Computed values

Within HSEsol, AuMgCuZn (space group F-43m) (on the lattice of AuAgCuZn) is found to have a calculated band gap of 0.00 eV.
Within HSE06, orthorhombic Rh4AgLi (space group Pmmm) ([010], [001] shear strain component = +1.2%) is found to have a calculated band gap of 0.00 eV.
beta-HfMo2O8 (space group C2/c) (+2% biaxial strain in the (001) plane) was studied in HSE06, where its calculated band gap equals 4.40 eV.
orthorhombic MgZr2In (space group Cmmm) was studied in LDA, where its calculated band gap equals 0.00 eV.